Computed values

adsorbate-free Si(001)-(2×1), reaction SiHCl3(g) → SiCl3* + H* (dissociative adsorption) at the two atoms of one dimer (bare Ge and bare Ge), 2.36 nm² surface cell by r2SCAN+rVV10 (remark: this method missed its lab check on barriers) → activation barrier (from the adsorbed state) 0.59 eV, transition-state energy (relative to the separated reactants) 0.13 eV, reverse barrier 2.00 eV, overall barrier (largest rise from any state to a later one) 0.59 eV
α-quartz SiO2(0001) with 9.7 F per nm², etch step (*O)SiF3 + FNO(g) → *ONO + SiF4(g) (FNO breaking the last Si-O back bond; once the site has reacted with 1 HF), 1.44 nm² cell by HSE06-D3(BJ)//r2SCAN+rVV10 with a CCSD(T) cluster correction (remark: r2SCAN+rVV10 missed its lab check on barriers; a lower path may exist) → activation barrier (from the adsorbed state) 1.09 eV, transition-state energy (relative to the separated reactants) 0.94 eV, reverse barrier (from the adsorbed products) 1.25 eV, overall barrier (largest rise from any state to a later one, desorption included) 1.09 eV